[PBEsol] ordered SrZr0.5Ti0.5O3 (No. 6) (remark: without LO-TO splitting): top zone-centre optical mode = 824 1/cm
[PBEsol] Ni2Ta (No. 71) (remark: without LO-TO splitting): top zone-centre optical mode = 256 1/cm
[LDA] SnGa2CdAs4 (No. 121) (remark: without LO-TO splitting): top zone-centre optical mode = 248 1/cm
[PBEsol] MgNaAsO4 (No. 82) (remark: without LO-TO splitting): top zone-centre optical mode = 822 1/cm
[r2SCAN] RuFrF6 (No. 166) (remark: without LO-TO splitting): top zone-centre optical mode = 648 1/cm
[PBEsol] Zr4FeNi (P4/mmm) (remark: without LO-TO splitting): top zone-centre optical mode = 224 1/cm
[PET-OMAD-S (machine-learned potential)] VTaB4 (No. 191) (remark: without LO-TO splitting): top zone-centre optical mode = 856 1/cm
[r2SCAN] V4N3 (No. 139) (remark: without LO-TO splitting): top zone-centre optical mode = 662 1/cm
[PBEsol] HgCd6S6Se (No. 160) (remark: without LO-TO splitting): top zone-centre optical mode = 293 1/cm
[PET-OMat-S+D3(BJ) (machine-learned potential)] C2H6Zn (No. 14), at 0.5 GPa (remark: without LO-TO splitting): top zone-centre optical mode = 3067 1/cm
[r2SCAN] Cu2ThK2S4 (No. 12), at 1.5 GPa (remark: without LO-TO splitting): top zone-centre optical mode = 318 1/cm
[PBEsol] Cs2SiP2 (No. 72) (remark: without LO-TO splitting): top zone-centre optical mode = 471 1/cm